crystal	space group	method	remark	electron band mass [mₑ]
trigonal GaInSeTe	P3m1	r2SCAN	-	0.09
rhombohedral CdPbSSe	R3m	r2SCAN	doubtful	0.33
orthorhombic NbPb2ScO6	Amm2	r2SCAN	doubtful	1.04
monoclinic Zr2GeSi3N8	Pm	PBE	-	0.60
rhombohedral GaAlInScO6	R3	PBEsol	-	0.34
monoclinic SbAsO5	C2/c	LDA	-	0.44
Cs3RbH4	Pm-3m	PBE+D3	-	0.49
monoclinic GaInAlAs3	Cc	r2SCAN	-	0.07